First-principles data

r²SCAN+rVV10 gives an inhibitor layer of (dimethylamino)trimethylsilane (bound by SiMe3(NMe2) → SiMe3(NMe2)*) on amorphous Al$_{2}$O$_{3}$ slab terminated by 7.2 F per nm² (1.11 nm² periodic slab model) (remark: this method missed its lab check on layers' densities and losses; one more molecule would fit; one patch of a glass that a learned potential made; the slab has a lower form) a saturation coverage θ$_{sat}$ (filled until no sites remain or further molecules gain over 0.5 eV less than the first) of 0.9 molecules per nm².